Computed values

Formula, Symmetry, Case, Method, Remark, Calculated band gap [eV]
MgCoO3(0001), R-3, 13.5 Å thick, HSE03, -, 1.26
MnGa2O4(010), C2/m, 6.0 Å thick, HISS, not the ground state, 3.47
PdAu2Zn6(100), C2/m, 12.5 Å thick, HSE, -, 0.00
BeZn2Te3, Imm2, "(100) surface, 10.4 Å film", HSE12, -, 2.83
Ba2Zn2O2SeTe, P3m1, "(11-20) surface, 6.3 Å film", HISS+SOC, -, 3.19
ZrPtSi2, Cmcm, -, HISS, -, 0.00
Y3ScC2Se2(11-20), P3m1, 3.7 Å thick, HISS, -, 2.08
Lu4NO3, Pm-3m, -, HSE, -, 0.00
Cd3ZnS3Te, Cm, "(010) surface, 10.3 Å film", GGA-PBEsol, -, 1.56
MoRu2, -, "(0001)-oriented slab, approximately 13 Å thick, with Ni on the outermost Ru sites", WC, -, 0.00
Sr2IrGa2, C2/m, "(010) surface, 8.7 Å film", GGA-PBEsol, -, 0.00
Rh8Co(100), I4/mmm, 8.0 Å thick, GGA-PBEsol, not the ground state, 0.00